formula	case	method	remark	log₁₀ of the net reaction rate per surface site (s⁻¹) at 150 °C, side reactions ignored	log₁₀ of the net reaction rate per surface site (s⁻¹) at 250 °C, side reactions ignored	log₁₀ of the net reaction rate per surface site (s⁻¹) at 350 °C, side reactions ignored
pristine TiN(100)	reaction Ru(tmm)(CO)3 → Ru(tmm)(CO)2* + CO* (Ru(tmm)(CO)3 = tricarbonyl(trimethylenemethane)ruthenium) at a full inhibitor layer of octylphosphonic acid (bound by OctPO3H2 → PC8H18O3* + ½ H2; 5.0 per nm²), 1.78 nm² surface unit cell, gas-phase pressure of 10 Pa	transition-state theory on rev-vdW-DF2//r²SCAN+rVV10	not checked against measurements; from a constrained structure, not a true saddle; the final products' energy is unknown; with estimated vibrations	-66.7	-54.4	-46.0